Computed values

Formula  Case  Theory  Remark  Result
zinc-blende BN  Mg$_\text{B}$ center, q = -1, n$_{def}$ = 1 × 10²⁰ cm⁻³, no scattering by free carriers  r2SCAN + T-matrix and Boltzmann transport  this method missed its lab check on dopants that give free carriers  avg. phonon-defect scattering rate (ΔM only, f = 3 THz) 0.027 ns⁻¹; avg. phonon-defect scattering rate (ΔM only, f = 4 THz) 0.092 ns⁻¹; avg. phonon-defect scattering rate (ΔM only, f = 6 THz) 0.56 ns⁻¹; avg. phonon-defect scattering rate (ΔM only, f = 8 THz) 2.4 ns⁻¹; avg. phonon-defect scattering rate (ΔM only, f = 12 THz) 32 ns⁻¹; avg. phonon-defect scattering rate (ΔM only, f = 16 THz) 71 ns⁻¹
a shorted capacitor of polar (Pca21) ZrO2 (111) between V-ended VN(111) electrodes  6 cation planes thick, rock-salt VN strained to fit the film, abrupt single-domain model, polarization counted from cubic fluorite  HSE06 band edges on the r2SCAN+rVV10 line-up  this method missed its lab check; the electrode is strained by up to 6.5%; an electrode reconstructed; the film became distorted at an interface  Schottky barrier for electrons Φ$_{Bn}$ (P away from the contact) 1.12 eV; E$_C$ − E$_F$ at the interface that the polarisation points towards 1.43 eV; p-type Schottky barrier with polarisation pointing away from the interface 4.39 eV; hole injection barrier at the electrode to which the polarization points 4.08 eV